Computed values

| Compound | Symmetry | Case | Theory | Slab thickness between the outermost non-H nuclei [Å] | Minimum interatomic distance excluding H atoms [Å] |
|---|---|---|---|---|---|
| monoclinic ordered Si0.5Ge0.5 | Cm, monoclinic | (010) slab, slab thickness 4.0 Å, H-passivated | PBE | 1.954 | 2.352 |
| gray tin (tin) | - | (110) slab, slab thickness 6.9 Å, H-passivated | PBEsol | 4.510 | 2.799 |
| orthorhombic germanium | Cmcm, orthorhombic | (001) slab, slab thickness 13.2 Å, H-passivated | PBEsol | 10.70 | 2.443 |
| cubic carbon | Ia-3, cubic | (001) slab, slab thickness 8.9 Å, H-passivated | r2SCAN | 7.446 | 1.447 |
| 2H-SiC | P63mc | (10-10) surface, 8.0 Å film, hydrogen-capped | PBEsol | 6.171 | 1.873 |
| tetragonal SnSi2Ge3 | I-4m2, tetragonal | (100) slab, slab thickness 8.1 Å, H-passivated | PBEsol | 6.214 | 2.388 |
| hexagonal diamond silicon | - | (0001) slab, slab thickness 9.5 Å, H-passivated | PBE | 7.106 | 2.355 |
| monoclinic SnSiGe | Cm, monoclinic | (010) slab, slab thickness 8.4 Å, H-passivated | PBE | 6.421 | 2.405 |
| cubic ordered Sn0.5Ge0.5 | F-43m, cubic | (110) slab, slab thickness 11.0 Å, H-passivated | PBE | 8.679 | 2.661 |
| orthorhombic ordered Si0.75Ge0.25 | Imm2, orthorhombic | (010) slab, slab thickness 19.3 Å, H-passivated | PBE | 16.85 | 2.355 |
| orthorhombic Ge5Si | Imm2, orthorhombic | (010) slab, slab thickness 6.1 Å, H-passivated | r2SCAN | 3.894 | 2.386 |
| orthorhombic ordered Si0.25Ge0.75 | Imm2, orthorhombic | (010) slab, slab thickness 19.6 Å, H-passivated | PBEsol | 17.05 | 2.387 |
| SnSiGe2 | I-42d | (110) surface, 4.1 Å film, hydrogen-capped | PBEsol | 2.163 | 2.386 |
| SnSi3 | Fmm2 | (010) surface, 4.8 Å film, hydrogen-capped | PBEsol | 3.500 | 2.359 |
| orthorhombic Si3GeSn2 | Imm2, orthorhombic | (100) slab, slab thickness 8.2 Å, H-passivated | PBEsol | 6.287 | 2.341 |
| rhombohedral ordered Si0.5Ge0.25Sn0.25 | R3m, rhombohedral | (11-20) slab, slab thickness 8.2 Å, H-passivated | PBE | 6.494 | 2.380 |
| rhombohedral ordered Si0.5Sn0.5 | R-3m, rhombohedral | (0001) slab, slab thickness 20.6 Å, H-passivated | LDA | 17.68 | 2.331 |
| monoclinic GeSi2 | C2/m, monoclinic | (001) slab, slab thickness 11.5 Å, H-passivated | PBE | 10.42 | 2.366 |